Task: estimate the r2SCAN + transition-state theory with r2SCAN vibrations result for Pd₂Si (palladium silicide) [P6̄2m] (0.2 atomic percent excess palladium) (remark: this method missed its lab check on diffusion in compounds; the vibrations may not be converged with the k-points; may not be converged with the cell's size; the crystal distorts easily, so it may depend on the cell; may be far off, as the crystal is nearly unstable; a lower path may exist).
Answer: lg D of Pd parallel to c at 100 °C, mass-transport diffusivity rather than tracer diffusivity, D in cm² s⁻¹ -14.4, lg D of Pd parallel to c at 300 °C, mass-transport diffusivity rather than tracer diffusivity, D in cm² s⁻¹ -11.0, lg D of Pd parallel to c at 400 °C, mass-transport diffusivity rather than tracer diffusivity, D in cm² s⁻¹ -10.0 and c-axis diffusion prefactor D_0 for net mass transport of Pd (non-tracer) 2e-05 cm²/s